{"formula": "CsCuF4O2", "sg": "No. 12", "xc": "DFT-HSE06", "computed band gap [eV]": 2.83}
{"formula": "CHf2I2", "sg": "No. 164", "xc": "r2SCAN, from the optical spectrum", "plasma energy of the free electrons [eV]": 1.77}
{"formula": "BaCu2O4", "sg": "No. 65", "xc": "DFT-r2SCAN", "formation energy [eV per atom]": -1.45}
{"formula": "AgCdRbTe2", "sg": "No. 119", "xc": "HSE06+D3", "computed least direct gap [eV]": 1.91, "computed band gap with spin-orbit coupling [eV]": 1.59, "density [g/cm³]": 6.20, "energy above competing phases [meV/atom]": -22}
{"formula": "Cu3S2Tl", "sg": "No. 12", "xc": "perturbation theory (r2SCAN)", "electronic permittivity, as AMSET was given it": 11.5}
{"formula": "Ag5CrGa5Mn4Te15", "sg": "No. 8", "xc": "DFT-r2SCAN", "volume [Å³ per atom]": 30.9}
{"formula": "Cu2DySi2", "sg": "No. 139", "xc": "DFT-r2SCAN", "phonon-limited resistivity at 300 K [μΩ cm]": 9.7}
{"formula": "andalusite (Al2O5Si)", "xc": "DFT-r2SCAN", "computed least direct gap [eV]": 5.68, "experimental value": "band gap 9.2 eV (andalusite, 300 K, normal-incidence specular reflectance)"}
{"formula": "diphosphorus trisulfide", "sg": "No. 14", "xc": "r2SCAN+rVV10", "computed band gap [eV]": 2.42}
{"formula": "gadolinium(III) oxide", "sg": "No. 167", "case": "temperature: 300", "xc": "Boltzmann equation in PET-OMat, on a structure that the potential relaxed and DFT didn't", "mean lattice thermal conductivity at 300 K by the Boltzmann equation in a learned potential [W/(m K)]": 8.39, "lattice thermal conductivity in its best direction at 300 K by the Boltzmann equation in a learned potential [W/(m K)]": 8.66, "lattice thermal conductivity in its worst direction at 300 K by the Boltzmann equation in a learned potential [W/(m K)]": 7.86, "ratio of the best direction's lattice thermal conductivity to the worst's at 300 K by the Boltzmann equation in a learned potential": 1.10, "mean lattice thermal conductivity with one isotope of each element at 300 K by the Boltzmann equation in a learned potential [W/(m K)]": 8.44, "mean width of the phonons, as a share of their frequency, at 300 K by the Boltzmann equation in a learned potential [%]": 2.45, "experimental value": "Gd2O3 (Ia-3): thermal conductivity 0.1 W/(cm K)"}
{"formula": "GeHfIrLi2RhSiTi", "sg": "No. 160", "xc": "DFT-HSE06", "computed least direct gap [eV]": 2.07}
{"formula": "BiV6", "sg": "No. 129", "xc": "DFT-r2SCAN", "magnetic moment [μB per atom]": 0.00}